Computed values

revPBE run on CoNiSi4 (P4/mmm), -3.6% biaxial strain in the (001) plane, other dimensions held finished: density of states N(E) averaged over approximately EF ± 0.2 eV = 0.171 states/eV per atom, total energy per atom referenced to zero strain = 41.94 meV per atom, mean in-plane normal stress in the tension-positive convention = -15.56 GPa
WC run on B2 titanium monoaluminide (Pm-3m) finished: density of states N(E) averaged over approximately EF ± 0.2 eV = 1.185 states/eV per atom, average electron speed at the Fermi level = 2.682 10⁵ m/s